First-principles data

Q: What does r2SCAN+rVV10+SOC give for Zn substituting for In (6-fold site) in Ni3AgIn2 [P-6m2] (1 in 12)?
A: The density of states within about 0.4 eV of the Fermi energy is 0.753 states/eV per atom.